Computed values

According to r2SCAN+rVV10//rev-vdW-DF2, Ru(CH2C(CH)CH2)(C6H6) adsorbed on Ru(0001) (remark: the same calculation in rev-vdW-DF2 missed its lab check) has an E_f [reference phases: Ru(s), CH4(g), H2(g)] of 9.52 eV. According to HSE06 (relaxed in HSE06), interstitial O in amorphous InGaZnO4 of low density (5.53 g/cm³) (at a site where it rests at charge 0 as a peroxide ion, with O bonded to Ga at 1.86 Å, and O bonded to Zn at 2.12 Å, Zn at 2.14 Å, In at 2.22 Å, Fermi level at the conduction band minimum, against ½O2) (remark: a learned potential made the glass; not checked against measurements, and a related check on crystals missed; one site in one model; the glass itself moved as HSE06 relaxed it) has a defect formation energy, q = 0 of 0.74 eV and a defect formation energy, q = -2 of -0.65 eV. According to r2SCAN+rVV10//rev-vdW-DF2, Mo(CH2CHCH2)(CO)_ads on molybdenum (111) (remark: the same calculation in rev-vdW-DF2 missed its lab check) has a formation energy referenced to solid Mo and gas-phase CH4, H2O and H2 of 2.61 eV. At the r2SCAN+rVV10//rev-vdW-DF2 level, Rh(111) slab carrying adsorbed Rh(cyclo[CH2CH2CHCHCH2CHCHCH]) (remark: the same calculation in rev-vdW-DF2 missed its lab check; the slab's lower magnetic state isn't used) shows an E_f [reference phases: Rh(s), CH4(g), H2(g)] of 8.21 eV.